First-principles data

We ran transition-state theory on r2SCAN+rVV10 on the reaction MoCl5 → MoCl4* + Cl* at a full inhibitor layer of CF3C2H4SH (bound by CF3C2H4SH + OH* → C3H4SF3* + H2O; 2.7 per nm²), less one molecule per cell, on amorphous Al$_2$O$_3$ with 7.2×10¹⁴ OH/cm² (surface cell area 1.11 nm², p = 10 Pa) (remark: not checked against measurements; from a constrained structure, not a true saddle; one patch of a glass that a learned potential made; the slab has a lower form; with estimated vibrations) and found that its log10 A (s⁻¹), reaction from the adsorbed state, 400 °C is 13.2 and its decadic logarithm of the rate coefficient in s⁻¹ for reaction out of the adsorbed state at 400 °C is 2.7. We ran r2SCAN meta-GGA on a Zn atom (bonded to 5 O; to 6 O without the defect; 3.69 Å from the defect) at interstitial H (charge -1; as a hydroxyl; nearest metals In at 2.5 Å, In at 2.6 Å, In at 2.6 Å, In at 2.7 Å and Zn at 3.4 Å) in In-Ga-Zn oxide (amorphous, 5:1:3 metal atomic ratio) (remark: such values missed their lab check; a learned potential made the glass; it may ionize in a larger cell; metals trap two of the electrons, and in HSE06 such forms are almost never as stable as charge +1; includes a lasting rearrangement of the glass) and found that its C_Q(⁶⁷Zn) is 23.7 MHz and its EFG asymmetry parameter η is 0.62. We ran HSE06 hybrid DFT on V_O with H and F added, near the amorphous HfO$_2$/amorphous InGaZn$_4$O$_7$ interface (within non-crystalline HfO$_2$, 0.2 Å from interface no. 1) (remark: one site in one model) and found that its net spin magnetic moment in charge state 0 is 0.00 Bohr magnetons. When Ni(EtCp)2 adsorbed on Ni/Si-terminated NiSi(111) is calculated with rev-vdW-DF2 (remark: this method missed its lab check), the ΔE$_{ads}$ (negative for stable adsorption) is -2.15 eV and the ΔE$_f$ (vs. Ni(s), CH$_4$(g), H$_2$(g)) is 12.97 eV. We ran PBEsol on HSE06 geometries on a vacancy–N defect pair (VZn–NO) in wurtzite ZnO (P6$_3$mc) (charge -2, spin 1/2, about Cs symmetry, nucleus: O with 3 Zn at 1.88 Å, 3.64 Å from the atom with the most spin) and found that its ¹⁷O hyperfine coupling (A$_{xx}$ + A$_{yy}$ + A$_{zz}$)/3 is -0.95 MHz, its A$_{dip}$(¹⁷O) (A∥ = A$_{iso}$ + 2A_dip) is -1.32 MHz, its quadrupolar coupling constant χ of oxygen-17 is 4.30 MHz and its atomic spin population (Voronoi partitioning) is 0.007 electrons. We ran HSE06 ΔSCF on r2SCAN+rVV10 geometries on a surface Zr atom (bonded to 6 O, and to F of the adsorbate; 1.2 Å below the adsorbate-free surface's top heavy atom) beside reacted F2 (split into 2 × F (on Zr)) on clean (-111) face of ZrO$_2$ in the monoclinic phase (surface coverage 0.75 nm⁻²) (remark: its lab check passed, but had no case like this; other products may be lower; less sure for a transition metal in a compound) and found that its Zr 3d5/2 CLS relative to the substrate component is 0.40 eV. When t-Hf$_{0.5}$Zr$_{0.5}$O$_2$:B (P42/nmc) with 6.25% B on the cation sublattice and 1.56% charge-compensating V_O on the O sublattice (unstressed, disorder represented by a single Hf$_{15}$Zr$_{15}$B$_2$O$_{63}$ quasirandom cell) is calculated with r2SCAN+rVV10 (remark: the tetragonal cell is distorted, and is tetragonal only on average), the cell volume per cation is 33.24 Å3. We ran HSE06 on r2SCAN geometries on an O atom (bonded to 3 In at 2.05 to 2.16 Å) in In-Ga-Zn oxide (amorphous, 4:1:1 metal atomic ratio) (quenched structure 2, no defects) (remark: such values missed their lab check; a learned potential made the glass; the sign means little, as η is near 1) and found that its NQCC C_Q for ¹⁷O is -4.49 MHz.